Computed values

We ran MACE-MPA-0 (machine-learned potential) on GaAl2Sb3 (space group Imm2) ([010] axis strained uniaxially by +1.5%) and found that its ΔE vs. the undeformed cell is 1.420 meV/atom and its σ_uniaxial (tensile > 0) is 1.011 GPa.
We ran PBEsol on Y2AlCoO6 (space group P-6m2) (remark: not the ground state) and found that its formation enthalpy is -2.76 eV/atom.